First-principles data

## CdZn3Se2Te2 in P3m1, (11-20) surface, 10.5 Å film
rMS-RPBEl results
ionization potential: 5.23 eV